ordered W$_{0.5}$Mo$_{0.5}$Se$_2$ (P-6m2, hexagonal), tantalum atom occupying a tungsten lattice site (Ta$_{W}$), 1 in 4 by LDA (remark: doubtful) => net spin magnetic moment per cell 0.000 μB, maximum atom-resolved spin moment 0.000 μB